First-principles data

formula, system, method, shortest H-Mo distance [Å], Bader charge of the H solute [e], "expansion normal to the boundary, relative to the clean one [Å]"
hydrogen at a Σ3 (110) twist grain boundary in body-centered cubic molybdenum, "interstitial solute, N/A = 4.75 nm⁻²", r2SCAN meta-GGA, 1.96, -0.49, 0.07